HoAgTe₂ (P4̄2₁m, tetragonal) was studied in DD-RSH-CAM (remark: 4f levels left out), where its offset of the lowest direct gap above the band gap calculated with DD-RSH-CAM equals 0.03 eV.

chalcopyrite CdSiAs₂ was studied in DD-RSH-CAM with spin-orbit coupling, where its offset of the lowest direct gap above the band gap calculated with DD-RSH-CAM equals 0.00 eV.

pyrochlore Nd₂Sn₂O₇ was studied in DD-RSH-CAM (remark: 4f levels left out), where its offset of the lowest direct gap above the band gap calculated with DD-RSH-CAM equals 0.00 eV.

GaAlAsP (I2₁2₁2₁, orthorhombic) was studied in DD-RSH-CAM with spin-orbit coupling, where its offset of the lowest direct gap above the band gap calculated with DD-RSH-CAM equals 0.05 eV.

Sb(BF₄)F₄ (P2₁/c, monoclinic) was studied in DD-RSH-CAM with spin-orbit coupling, where its offset of the lowest direct gap above the band gap calculated with DD-RSH-CAM equals 0.00 eV.

Within DD-RSH-CAM with spin-orbit coupling, Ca₂Cd₂P₃ (C2/m, monoclinic) is found to have an offset of the lowest direct gap above the band gap calculated with DD-RSH-CAM of 0.14 eV.

Zn₂GaO₂N (Cmc2₁, orthorhombic) was studied in DD-RSH-CAM with spin-orbit coupling, where its offset of the lowest direct gap above the band gap calculated with DD-RSH-CAM equals 0.00 eV.

Within DD-RSH-CAM, okayamalite (Ca₂SiB₂O₇) is found to have an offset of the lowest direct gap above the band gap calculated with DD-RSH-CAM of 0.14 eV.

Within DD-RSH-CAM with spin-orbit coupling, PbCd6O8 (Fm-3m) is found to have an offset of the lowest direct gap above the band gap calculated with DD-RSH-CAM of 0.00 eV.

Within DD-RSH-CAM with spin-orbit coupling, CaSn₂P₂ (P6₃/mmc, hexagonal) is found to have an offset of the lowest direct gap above the band gap calculated with DD-RSH-CAM of 0.83 eV.

Within DD-RSH-CAM with spin-orbit coupling, Rb₂AgTaS₄ (Fddd, orthorhombic) is found to have an offset of the lowest direct gap above the band gap calculated with DD-RSH-CAM of 0.00 eV.

Within DD-RSH-CAM with spin-orbit coupling, Ba3Sr4O7 (Immm) is found to have an offset of the lowest direct gap above the band gap calculated with DD-RSH-CAM of 0.02 eV.

Within DD-RSH-CAM with spin-orbit coupling, NaBiS₂ (R3̄m, rhombohedral) is found to have an offset of the lowest direct gap above the band gap calculated with DD-RSH-CAM of 0.08 eV.

Within DD-RSH-CAM with spin-orbit coupling, Cs₂HfW₃O₁₂ (R3̄m, rhombohedral) is found to have an offset of the lowest direct gap above the band gap calculated with DD-RSH-CAM of 0.27 eV.

Ba₇Nb₄MoO₂₀ (P3m1, trigonal) was studied in DD-RSH-CAM with spin-orbit coupling, where its offset of the lowest direct gap above the band gap calculated with DD-RSH-CAM equals 0.04 eV.

Ag(C5H5N)(SCN) (P212121) was studied in DD-RSH-CAM with spin-orbit coupling, where its offset of the lowest direct gap above the band gap calculated with DD-RSH-CAM equals 0.24 eV.

Within DD-RSH-CAM with spin-orbit coupling, Ra3La4O9 (Cc) is found to have an offset of the lowest direct gap above the band gap calculated with DD-RSH-CAM of 0.03 eV.

Within DD-RSH-CAM with spin-orbit coupling, ScSbS₃ (P2₁/m, monoclinic) is found to have an offset of the lowest direct gap above the band gap calculated with DD-RSH-CAM of 0.42 eV.

Within DD-RSH-CAM with spin-orbit coupling, AgMg2InS4 (Cm) is found to have an offset of the lowest direct gap above the band gap calculated with DD-RSH-CAM of 0.01 eV.

Sc2TiO5 (Cmc21) was studied in DD-RSH-CAM, where its offset of the lowest direct gap above the band gap calculated with DD-RSH-CAM equals 0.05 eV.

Within DD-RSH-CAM with spin-orbit coupling, orthorhombic SrSnO3 (Pnma) is found to have an offset of the lowest direct gap above the band gap calculated with DD-RSH-CAM of 0.03 eV.

Ca₄ZnO₅ (R3̄m, rhombohedral) was studied in DD-RSH-CAM with spin-orbit coupling, where its offset of the lowest direct gap above the band gap calculated with DD-RSH-CAM equals 0.02 eV.

Ag2HgO2 (P43212) was studied in DD-RSH-CAM with spin-orbit coupling, where its offset of the lowest direct gap above the band gap calculated with DD-RSH-CAM equals 0.00 eV.

Within DD-RSH-CAM with spin-orbit coupling, Ag₂CdSnSeS₃ (Cm, monoclinic) is found to have an offset of the lowest direct gap above the band gap calculated with DD-RSH-CAM of 0.00 eV.